DFT results

TiAu4 in I4/m, (110) surface, film 13.7 angstroms in thickness | r2SCAN+rVV10 | DOS near EF (about ±0.2 eV): 0.499 states/eV per atom
AgCuAl3 in P3m1, (11-20) surface, film 6.3 angstroms in thickness | SCAN (remark: doubtful) | DOS near EF (about ±0.2 eV): 0.255 states/eV per atom
Li2AgSn in F-43m, (110) surface, film 9.3 angstroms in thickness | PBEsol | DOS near EF (about ±0.2 eV): 0.404 states/eV per atom
PtPdGeSi in Pmn2_1, (100) surface, film 5.4 angstroms in thickness | PBEsol | DOS near EF (about ±0.2 eV): 0.454 states/eV per atom